Calculated properties

Formula	System	Method	Remark	IR intensity per cell with the field normal to the surface [km/mol]
Si(110):H with one H on every atop site	band of the symmetric C-H stretch of CH3 bonded to Si (3 modes per cell) at the reacting site after the step Si-H* + SiMe3(NMe2) → Si-SiMe3* + HNMe2, A_cell = 1.3 nm²	r2SCAN+rVV10	not checked against measurements; this method's intensities are noisy on Si and Ge, and weak ones by twofold or more; the product may have lower forms	11